SevenNet-l3i5 (machine-learned potential) predicts that VZrSb (I4/mmm, No. 139) has an elastic constant C44 of 46.55 GPa, a Poisson's ratio (Hill average) of 0.350, a longitudinal speed of sound in a polycrystal of 5.250 km/s, a transverse speed of sound in a polycrystal of 2.521 km/s and an elastic Debye temperature of 313.4 K.

r²SCAN0 predicts that MnTl2Cl5Br (I4mm, No. 107) (same cell size and shape as Cs2MnCl5Br) has a magnetic moment of 0.3 μB per atom.

optB88-vdW gives ZrHf2Te5Se (Cm, No. 8) a volume of 31 Å³ per atom.

hybrid DFT (HSE06) predicts that Cu2CaSiO4 (I-42m, No. 121) (remark: doubtful: it relaxed to a cell whose proportions differ from the given one's by over 8%) has a calculated band gap of 2.1 eV.

DFT (r2SCAN) gives Si3C2 (Cm, No. 8) (remark: without LO-TO splitting) a highest zone-center phonon of 939 cm⁻¹.

hybrid DFT (HSE06) gives Al2In2SbAs3 (P-4m2, No. 115) (+0.75% strain applied along the [001] axis) a volume of 27 Å³ per atom.

hybrid DFT (HSE06) predicts that Co3RuY2 (R-3m, No. 166) (same cell size and shape as Sc2RuCo3) (remark: doubtful; without LO-TO splitting) has a highest zone-center phonon of 314 cm⁻¹.

MACE-MPA-0 (machine-learned potential) gives TaCo2P2 (P-3m1) a volume of 13 Å³ per atom.

DFT (LDA) predicts that In4GaP4As (I-4m2) has an electron effective mass of 0.03 electron masses.

DFT-PBEsol predicts that CdSn5Se6 (C2/m, No. 12) has a lowest optical phonon at the zone centre (negative if imaginary) of 40.37 cm⁻¹.

DFT-PBEsol gives Zr3VP4 (P3m1) (remark: without LO-TO splitting) a highest zone-center phonon of 406 cm⁻¹.

DFT (r2SCAN) gives CdSiF6 (R-3, No. 148) a volume of 12 Å³ per atom.

r²SCAN+SOC predicts that SnAgCu (R-3m, No. 166) has a formation energy of 0.1 eV per atom.

hybrid DFT (HSE06) gives InCsTe2 (I-4m2, No. 119) a formation energy of -0.8 eV per atom.

DFT (r2SCAN) gives Hf3TiZn4 (Im-3m) a density of 10.26 g/cm³, a mean distance to the nearest neighbour of 2.811 Å, a lattice constant a of 6.491 Å, a mean distance from Ti to its 12 nearest neighbours of 2.956 Å and a mean distance from Hf to its 12 nearest neighbours of 2.956 Å.

PET-MAD-S 1.6 (machine-learned potential) gives Al4CuPdSc2 (Amm2, No. 38) (remark: without LO-TO splitting) a highest zone-center phonon of 371 cm⁻¹.